DFT results

According to r²SCAN+U, CuCrTaO6 (space group P42nm) has an on-site magnetic moment m_Cu of 0.99 μB and an on-site magnetic moment m_Cr of -1.66 μB.

At the r2SCAN level, LiCa2HgF8 (space group P-1) shows an on-site magnetic moment m_Hg of 0.32 μB.